DFT results

We ran rev-vdW-DF2 on the band of the bend of NH bonded to Al and Hf (the higher in wavenumber of 2 such; one mode per cell) at the reacting site after the step N-H* + Hf(NEtMe)4 → N-Hf(NEtMe)3* + HNEtMe on AlN(10-10), with one NH2 on each top Al and one H on each top N (0.9 nm² cell) (remark: the product may have lower forms) and found that its harmonic wavenumber is 939 cm-1.
We ran ωB97M-V/SMD//B3LYP-D4 with 12 explicit outer waters on the aqueous-phase reaction [Hg(NH3)2(H2O)2]²⁺ + NH3 → [Hg(NH3)3(H2O)2]²⁺ (remark: this method missed its lab check; the method's mean absolute error on like measurements is 1.8 log units) and found that its log10 of the binding constant at 25 °C is 3.2 and its standard Gibbs energy of reaction at 25 °C is -18.0 kJ/mol.
When phosphorus–oxygen bond rupture in a cluster model of P2O5–SiO2 glass, PO(OH)2-OPO(OH)2, on reaction with the OH⁻ anion in aqueous media (1 M etchant, +3 explicit H2O, dissociative route) is calculated with r2SCAN-D4/SMD//B3LYP-D4 (remark: this method missed its lab check; the change with temperature is unreliable), the log10 of the Eyring rate per bond in s⁻¹ (80 °C, 1 mol/L of etchant) is -3.1.
We ran HSE06 (partly with r2SCAN force constants) + T-matrix and Boltzmann transport on substitutional Zr on the Ga site in β-gallium oxide (C2/m, No. 12) (octahedral Ga site, +1 charge state, free-carrier scattering neglected, defect concentration 1×10²⁰ cm⁻³, directionally averaged) (remark: the same calculation in r2SCAN missed its lab check on dopants that give free carriers; the defect's scattering is probably a little low) and found that its lattice thermal conductivity at 300 K (free paths limited by boundaries to 20 nm) is 5.19 W/(m K), its lattice thermal conductivity at 300 K (free paths limited by boundaries to 100 nm) is 8.08 W/(m K) and its lattice thermal conductivity at 300 K (free paths limited by boundaries to 1000 nm) is 12.0 W/(m K).